crystal, symmetry, system, method, magnetic moment [μB/atom]
(1 0 0)-oriented GdFeO3-type bismuth manganite surface, -, film thickness 8.4 Å, DFT-PBEsol, 0.80
MgNbCo2, "Fm-3m, cubic", -, rVV10+SOC, 0.26
Hf2Ti2VSe10, C2/m, "sheet, 1 layer", HSEsol, 0.11
(1 0 1)-oriented Hf5Fe4Pd surface, "P4/mmm, tetragonal", film thickness 9.1 Å, DFT-PBEsol, 0.13